{"formula": "rhombohedral Cs4Na3Ac7O14", "sg": "R-3m, no. 166", "xc": "r2SCAN meta-GGA", "magnetic moment [μB per atom]": 0.00}
{"formula": "CsMgP", "sg": "P4/nmm", "xc": "r²SCAN+rVV10", "density-of-states mass of the electrons [mₑ]": 0.56, "electron mass in the lightest direction [mₑ]": 0.37, "electron mass in the heaviest direction [mₑ]": 1.37, "electrons' distance to the next band at their edge [eV]": 0.66, "density-of-states mass of the holes [mₑ]": 3.06, "hole mass in the lightest direction [mₑ]": 0.72}